| compound | system | method | result |
|---|---|---|---|
| [Co(NH₃)(H₂O)₅]²⁺ in aqueous solution | quartet state, octahedral geometry | B3LYP-D4/C-PCM with no outer waters | internuclear distance between the most positively charged H and the O bonded to it 0.971 angstrom; vibrational zero-point energy 420.8 kJ/mol; Co coordination number 6 |
| aqueous [RuF2(OH)(H2O)3] | octahedral, doublet | B3LYP-D4/C-PCM with no outer waters | internuclear distance between the most positively charged H and the O bonded to it 0.973 angstrom; vibrational zero-point energy 244.0 kJ/mol; Ru coordination number 6 |
| [Fe(NH₃)₃(H₂O)₃]²⁺ in aqueous solution | octahedron, 2S+1 = 5 | B3LYP-D4/C-PCM with no outer waters | internuclear distance between the most positively charged H and the O bonded to it 0.971 angstrom; vibrational zero-point energy 486.0 kJ/mol; Fe coordination number 6 |
| aqueous [Sc(NH3)(H2O)7]³⁺ | square antiprismatic, singlet | B3LYP-D4/C-PCM with no outer waters | internuclear distance between the most positively charged H and the O bonded to it 0.971 angstrom; vibrational zero-point energy 560.6 kJ/mol; Sc coordination number 8 |